Computed values

B on Mg's site next to B on Mg's site in MgO in Fm-3m (charge +1, spin 1/2, about C2 symmetry, nucleus: Mg with 6 O at 2.00 to 2.15 Å and 1 B at 2.43 Å, 2.43 Å from the atom with the most spin, mean of 2 alike) was studied in HSE06 hybrid DFT (remark: this charge is never the stable one; the isotropic part lacks core polarization), where its ²⁵Mg HFC principal component A<sub>ii</sub> (smallest in magnitude) equals -0.86 MHz, its intermediate-magnitude principal value of the ²⁵Mg hyperfine tensor equals -0.91 MHz and its ²⁵Mg principal hyperfine coupling constant of largest magnitude equals -1.36 MHz.
The P vacancy complexed with a Mg-for-Ga substitution in zinc-blende gallium monophosphide in F-43m (charge +1, spin 1/2, about C3v symmetry, nucleus: Mg with 3 P at 2.46 Å, part of the defect, 3.95 Å from the atom with the most spin) was studied in HSE06 hybrid DFT (remark: this charge is never the stable one; the isotropic part lacks core polarization), where its ²⁵Mg HFC principal component A<sub>ii</sub> (smallest in magnitude) equals -3.67 MHz, its intermediate-magnitude principal value of the ²⁵Mg hyperfine tensor equals -3.67 MHz and its ²⁵Mg principal hyperfine coupling constant of largest magnitude equals -7.86 MHz.
Mg on Ga's site next to Mg on Ga's site in β-Ga2O3 in C2/m (charge +1, spin 3/2, on the Ga site with 6 O at a mean 2.00 Å and the Ga site with 6 O at a mean 2.00 Å, about C1 symmetry, nucleus: Mg with 6 O at 2.01 to 2.15 Å, part of the defect, 3.58 Å from the atom with the most spin) was studied in HSE06 hybrid DFT (remark: the isotropic part lacks core polarization), where its ²⁵Mg HFC principal component A<sub>ii</sub> (smallest in magnitude) equals 0.46 MHz, its intermediate-magnitude principal value of the ²⁵Mg hyperfine tensor equals 0.61 MHz and its ²⁵Mg principal hyperfine coupling constant of largest magnitude equals 0.70 MHz.
A Mg-for-Ti substitution complexed with a F-for-O substitution in anatase titanium(IV) oxide (charge 0, spin 1/2, about C2v symmetry, nucleus: Mg with 5 O at 2.03 to 2.17 Å and 1 F at 2.08 Å, part of the defect, 2.17 Å from the atom with the most spin) was studied in HSE06 hybrid DFT (remark: this charge is never the stable one; the isotropic part lacks core polarization), where its ²⁵Mg HFC principal component A<sub>ii</sub> (smallest in magnitude) equals 0.99 MHz, its intermediate-magnitude principal value of the ²⁵Mg hyperfine tensor equals 1.75 MHz and its ²⁵Mg principal hyperfine coupling constant of largest magnitude equals 1.79 MHz.
Within HSE06 hybrid DFT, a Mg-for-Si substitution in 3C-carborundum in F-43m (3C polytype, charge +1, spin 3/2, about Td symmetry, nucleus: Mg with 4 C at 2.13 Å, part of the defect, 2.13 Å from the atom with the most spin) (remark: the isotropic part lacks core polarization) is found to have a ²⁵Mg HFC principal component A<sub>ii</sub> (smallest in magnitude) of 12.0 MHz, an intermediate-magnitude principal value of the ²⁵Mg hyperfine tensor of 12.0 MHz and a ²⁵Mg principal hyperfine coupling constant of largest magnitude of 12.0 MHz.